DFT results

Within r2SCAN, Sr2Ag4ZnSn3 intermetallic (P-4m2) is found to have an interband ε2 (3 eV) of 7.1 and an interband ε2 (5 eV) of 4.9.

the lanthanum nickel palladium antimonide La2Ni4PdSb3 (P-4m2) was studied in r2SCAN, where its interband ε2 (3 eV) equals 8.8 and its interband ε2 (5 eV) equals 9.0.

TiTaCo intermetallic (Fmmm) was studied in r2SCAN, where its interband ε2 (3 eV) equals 18 and its interband ε2 (5 eV) equals 10.

Within r2SCAN, Ir2MoGa (P4/mmm) is found to have an interband ε2 (3 eV) of 20 and an interband ε2 (5 eV) of 11.

Y2ScIn9 intermetallic (P4/mmm) was studied in r2SCAN, where its interband ε2 (0.5 eV) equals 50, its interband ε2 (0.75 eV) equals 21, its interband ε2 (1 eV) equals 38, its interband ε2 (1.25 eV) equals 43, its interband ε2 (1.5 eV) equals 39 and its interband ε2 (2 eV) equals 28.

Within r2SCAN, the barium iridium germanide BaIr4Ge6 (I-42m) is found to have an interband ε2 (0.5 eV) of 23, an interband ε2 (0.75 eV) of 6.9, an interband ε2 (1 eV) of 7.9, an interband ε2 (1.25 eV) of 7.6, an interband ε2 (1.5 eV) of 7.0 and an interband ε2 (2 eV) of 17.

TiTaSi2Sb2 (P4mm) was studied in r2SCAN, where its interband ε2 (0.5 eV) equals 27, its interband ε2 (0.75 eV) equals 16, its interband ε2 (1 eV) equals 20, its interband ε2 (1.25 eV) equals 15, its interband ε2 (1.5 eV) equals 15 and its interband ε2 (2 eV) equals 18.

the calcium gold zinc germanide Ca2Au3Zn4Ge (P-4m2) was studied in r2SCAN, where its interband ε2 (0.5 eV) equals 116, its interband ε2 (0.75 eV) equals 43, its interband ε2 (1 eV) equals 41, its interband ε2 (1.25 eV) equals 29, its interband ε2 (1.5 eV) equals 24 and its interband ε2 (2 eV) equals 18.

Y2Ni4Al5 intermetallic (Fmmm) was studied in r2SCAN, where its interband ε2 (0.5 eV) equals 84, its interband ε2 (0.75 eV) equals 45, its interband ε2 (1 eV) equals 31, its interband ε2 (1.25 eV) equals 26, its interband ε2 (1.5 eV) equals 21 and its interband ε2 (2 eV) equals 17.

the sodium lutetium copper phosphide NaLuCu2P2 (P-3m1) was studied in r2SCAN, where its interband ε2 (3 eV) equals 7.0 and its interband ε2 (5 eV) equals 6.4.

Pt3Zn (Cmmm) was studied in r2SCAN, where its interband ε2 (0.5 eV) equals 87, its interband ε2 (0.75 eV) equals 44, its interband ε2 (1 eV) equals 32, its interband ε2 (1.25 eV) equals 26, its interband ε2 (1.5 eV) equals 23 and its interband ε2 (2 eV) equals 17.

ZrFeAs (I4/mmm) was studied in r2SCAN, where its interband ε2 (3 eV) equals 13 and its interband ε2 (5 eV) equals 9.8.

Within r2SCAN, BaYPd2In4 intermetallic (Amm2) is found to have an interband ε2 (3 eV) of 13 and an interband ε2 (5 eV) of 5.9.

Within r²SCAN+rVV10, NiNb2SeS4 (Cmcm) is found to have an interband ε2 (0.5 eV) of 8.0, an interband ε2 (0.75 eV) of 9.3, an interband ε2 (1 eV) of 7.0, an interband ε2 (1.25 eV) of 9.7, an interband ε2 (1.5 eV) of 12 and an interband ε2 (2 eV) of 14.

NbCuGa intermetallic (P21/m) was studied in r2SCAN, where its interband ε2 (3 eV) equals 20 and its interband ε2 (5 eV) equals 9.9.

Within r²SCAN+rVV10, the mercury arsenide HgAs2 (C2/m) is found to have an interband ε2 (3 eV) of 13 and an interband ε2 (5 eV) of 12.

Within r2SCAN, LaRhPt2Ga4 (R-3m) is found to have an interband ε2 (3 eV) of 12 and an interband ε2 (5 eV) of 8.2.

La4Sb2AsSe (P2/m) was studied in r²SCAN+rVV10, where its interband ε2 (3 eV) equals 9.0 and its interband ε2 (5 eV) equals 7.9.

the lanthanum indium telluride LaIn3Te4 (R-3m) was studied in r²SCAN+rVV10, where its interband ε2 (0.5 eV) equals 17, its interband ε2 (0.75 eV) equals 21, its interband ε2 (1 eV) equals 14, its interband ε2 (1.25 eV) equals 11, its interband ε2 (1.5 eV) equals 11 and its interband ε2 (2 eV) equals 8.4.

Ca2LaAg4 intermetallic (Immm) was studied in r2SCAN, where its interband ε2 (3 eV) equals 3.6 and its interband ε2 (5 eV) equals 4.4.

Within r2SCAN, ScIr2Al intermetallic (P4/mmm) is found to have an interband ε2 (0.5 eV) of 47, an interband ε2 (0.75 eV) of 44, an interband ε2 (1 eV) of 44, an interband ε2 (1.25 eV) of 34, an interband ε2 (1.5 eV) of 26 and an interband ε2 (2 eV) of 16.

Sr2CuIO6 (I4/m) was studied in r2SCAN, where its interband ε2 (3 eV) equals 0.69 and its interband ε2 (5 eV) equals 2.1.

Within r2SCAN, MgGa6Sn intermetallic (Amm2) is found to have an interband ε2 (0.5 eV) of 245, an interband ε2 (0.75 eV) of 157, an interband ε2 (1 eV) of 81, an interband ε2 (1.25 eV) of 57, an interband ε2 (1.5 eV) of 46 and an interband ε2 (2 eV) of 23.

ZrRhPdAu intermetallic (Pmmm) was studied in r2SCAN, where its interband ε2 (0.5 eV) equals 4.5, its interband ε2 (0.75 eV) equals 7.5, its interband ε2 (1 eV) equals 13, its interband ε2 (1.25 eV) equals 18, its interband ε2 (1.5 eV) equals 23 and its interband ε2 (2 eV) equals 43.

Within r2SCAN, Cr3Ga intermetallic (Pm-3n) is found to have an interband ε2 (0.5 eV) of 42, an interband ε2 (0.75 eV) of 39, an interband ε2 (1 eV) of 24, an interband ε2 (1.25 eV) of 17, an interband ε2 (1.5 eV) of 19 and an interband ε2 (2 eV) of 18.

B2 AlRu was studied in r2SCAN, where its interband ε2 (3 eV) equals 11 and its interband ε2 (5 eV) equals 5.7.

the scandium bismuth selenide Sc2BiSe (R3m) was studied in r2SCAN, where its interband ε2 (0.5 eV) equals 3.1, its interband ε2 (0.75 eV) equals 12, its interband ε2 (1 eV) equals 15, its interband ε2 (1.25 eV) equals 23, its interband ε2 (1.5 eV) equals 21 and its interband ε2 (2 eV) equals 17.

Within r2SCAN, La2MgGa intermetallic (Cmcm) is found to have an interband ε2 (3 eV) of 9.6 and an interband ε2 (5 eV) of 7.3.

Within r2SCAN, Ta6WAl (Pm-3) is found to have an interband ε2 (0.5 eV) of 107, an interband ε2 (0.75 eV) of 87, an interband ε2 (1 eV) of 75, an interband ε2 (1.25 eV) of 48, an interband ε2 (1.5 eV) of 39 and an interband ε2 (2 eV) of 26.

the barium zinc gallium germanide BaZn2GaGe (I4mm) was studied in r2SCAN, where its interband ε2 (3 eV) equals 18 and its interband ε2 (5 eV) equals 6.5.

Within r2SCAN, the cobalt nickel arsenide CoNiAs2 (P-3m1) is found to have an interband ε2 (0.5 eV) of 78, an interband ε2 (0.75 eV) of 46, an interband ε2 (1 eV) of 30, an interband ε2 (1.25 eV) of 25, an interband ε2 (1.5 eV) of 22 and an interband ε2 (2 eV) of 14.

CaAu7 intermetallic (Fm-3m) was studied in r2SCAN, where its interband ε2 (0.5 eV) equals 32, its interband ε2 (0.75 eV) equals 56, its interband ε2 (1 eV) equals 39, its interband ε2 (1.25 eV) equals 23, its interband ε2 (1.5 eV) equals 14 and its interband ε2 (2 eV) equals 9.5.